Computed values

r2SCAN+rVV10 and r2SCAN predicts that ZnSrBaAs2 (Cmc21, no. 36) has a stiffness matrix element C11 of 98.3 GPa, a stiffness matrix element C12 of 32.9 GPa, a stiffness matrix element C13 of 28.2 GPa, a stiffness matrix element C22 of 78.4 GPa, a stiffness matrix element C23 of 33.8 GPa and a stiffness matrix element C33 of 54.2 GPa.
r2SCAN meta-GGA gives GaInN2 (Pmc21, no. 26) a stiffness matrix element C44 of 72.0 GPa, a stiffness matrix element C55 of 67.9 GPa and a stiffness matrix element C66 of 71.1 GPa.
r2SCAN and HSE06 gives CrGeON (Pmc21, no. 26) a stiffness matrix element C11 of 245 GPa, a stiffness matrix element C12 of 31.2 GPa, a stiffness matrix element C13 of 2.2 GPa, a stiffness matrix element C22 of 60.2 GPa, a stiffness matrix element C23 of -1.4 GPa and a stiffness matrix element C33 of 84.5 GPa.
r2SCAN meta-GGA gives CuBO2 (I-42d, no. 122) a stiffness matrix element C11 of 337 GPa, a stiffness matrix element C12 of 173 GPa, a stiffness matrix element C13 of 175 GPa, a stiffness matrix element C33 of 319 GPa, a stiffness matrix element C44 of 73.6 GPa and a stiffness matrix element C66 of 92.6 GPa.
r2SCAN meta-GGA predicts that LiK3P2O7 (C2221, no. 20) has a stiffness matrix element C11 of 74.3 GPa, a stiffness matrix element C12 of 33.1 GPa, a stiffness matrix element C13 of 26.1 GPa, a stiffness matrix element C22 of 76.7 GPa, a stiffness matrix element C23 of 19.7 GPa and a stiffness matrix element C33 of 86.2 GPa.
r2SCAN+rVV10 and r2SCAN predicts that AlAgSiTe4 (I-4, no. 82) has a stiffness matrix element C11 of 50.7 GPa, a stiffness matrix element C12 of 22.7 GPa, a stiffness matrix element C13 of 29.7 GPa, a stiffness matrix element C33 of 51.9 GPa, a stiffness matrix element C44 of 27.1 GPa and a stiffness matrix element C66 of 25.7 GPa.
r2SCAN+rVV10 and r2SCAN gives SrTeS3 (Pna21, no. 33) a stiffness matrix element C11 of 56.2 GPa, a stiffness matrix element C12 of 22.5 GPa, a stiffness matrix element C13 of 22.6 GPa, a stiffness matrix element C22 of 42.0 GPa, a stiffness matrix element C23 of 22.7 GPa and a stiffness matrix element C33 of 57.5 GPa.
r2SCAN meta-GGA gives Zn7MgO8 (Cm, no. 8) a stiffness matrix element C11 of 212 GPa, a stiffness matrix element C12 of 111 GPa, a stiffness matrix element C13 of 111 GPa, a stiffness matrix element C22 of 208 GPa, a stiffness matrix element C23 of 126 GPa and a stiffness matrix element C33 of 208 GPa.
r2SCAN and HSE06 gives AgMg3C4O12 (C2, no. 5) a stiffness matrix element C44 of 37.7 GPa, a stiffness matrix element C55 of 64.6 GPa, a stiffness matrix element C66 of 75.0 GPa, a stiffness matrix element C15 of -21.4 GPa, a stiffness matrix element C25 of -12.7 GPa and a stiffness matrix element C35 of -40.5 GPa.
r2SCAN meta-GGA predicts that TaCu3TeSe2S (Cm, no. 8) has a stiffness matrix element C44 of 24.1 GPa, a stiffness matrix element C55 of 22.5 GPa, a stiffness matrix element C66 of 31.0 GPa, a stiffness matrix element C15 of 1.4 GPa, a stiffness matrix element C25 of 3.4 GPa and a stiffness matrix element C35 of 3.7 GPa.
r2SCAN meta-GGA gives SrCaZnP2 (Cmc21) a stiffness matrix element C11 of 137 GPa, a stiffness matrix element C12 of 29.0 GPa, a stiffness matrix element C13 of 22.6 GPa, a stiffness matrix element C22 of 57.1 GPa, a stiffness matrix element C23 of 31.0 GPa and a stiffness matrix element C33 of 69.9 GPa.
r2SCAN meta-GGA predicts that ZnTeO4 (Pnc2) has a stiffness matrix element C11 of 273 GPa, a stiffness matrix element C12 of 105 GPa, a stiffness matrix element C13 of 84.1 GPa, a stiffness matrix element C22 of 250 GPa, a stiffness matrix element C23 of 138 GPa and a stiffness matrix element C33 of 292 GPa.